Simulation summary

TiN (titanium nitride) (space group Fm3̄m, #225), (100) cleavage with W replacing Ti atoms at the fracture plane, 1 W per 4 primitive 2D cells (2.79 nm⁻²), neutral cell, 2.12 Å interlayer gap at the cut, mixed Ti/N termination on both sides, W at the relaxed free surface after fracture by DFT (r2SCAN) -> Bader charge of W 1.71 e, shortest W-N distance 1.985 Å, height of W above the outermost host atom -0.29 Å
2H-tungsten diselenide, defect pair of O on the Se site and Nb on the W site, 2H structure, lattice parameters fixed at measured values, net charge -1 by DFT (r2SCAN) -> Bader charge of W (mean over 2 atoms 2.4 Å from the defect's centre) 1.27 e, Bader charge of Se (one atom 2.5 Å from the defect's centre) -0.60 e, Bader charge of Se (mean over 2 atoms 2.8 Å from the defect's centre) -0.64 e, Bader charge of Se (mean over 2 atoms 3.4 Å from the defect's centre) -0.62 e, Bader charge of W (mean over 2 atoms 3.5 Å from the defect's centre) 1.07 e, Bader charge of Se (mean over 2 atoms 3.5 Å from the defect's centre) -0.57 e
Ta₄N₅ (space group I4/m, #87), W in an interstitial position by DFT (r2SCAN) -> Bader charge of W 1.44 e, magnetic moment of W 0.26 μB, relaxation volume 6.3 Å³, shortest W-N distance 2.17 Å
Mo(110), with half a layer of O in threefold hollows (2×1), W atom (in Cl4W; bonded to 4 Cl, and to 2 O of the surface) of reacted WCl5 (split into Cl4W (on Mo and O) and Cl (on Mo)), coverage 0.89 per nm² by r2SCAN on r2SCAN+rVV10 geometries (remark: other products may be lower) -> Bader charge of W (ground state) 2.06 e, local spin moment of W (ground state) 0.87 μB